Computed values

W<sub>2</sub>S<sub>3</sub>Se (P-3m1), P-3m1-ordered, unlike-pair fraction 5% by GFN1-xTB (tight binding) → configurational energy (P3m1 ordering taken as zero) 4.252 meV atom⁻¹